DFT results

formula, space group, theory, result
Ba2Co2O5, "Ima2, no. 46", PBE+U, mean atomic volume 15 Å3/atom
CsCl-type CoSi, -, WC, net magnetic moment μ 0.3 μB/atom